DFT-r2SCAN gives Mg<sub>4</sub>NiO<sub>5</sub> (I4/m) a bulk modulus B<sub>0</sub> of 175 GPa.